Calculated properties

monoclinic WMoS$_2$Se$_2$ (No. 6) | LDA (remark: doubtful: it includes the strain energy of another functional's geometry) | formation energy -0.86 eV per atom
orthorhombic lanthanum indium oxide | PBEsol | calculated energy gap 2.88 eV
monoclinic TiVSi$_4$ (No. 5) | rev-vdW-DF2 | near-Fermi-level density of states (DOS, window half-width ≈ 0.4 eV) 0.478 states/eV per atom
In2Ga2AlP5 (Imm2) | LDA (remark: doubtful: it includes the strain energy of another functional's geometry) | formation energy -0.35 eV per atom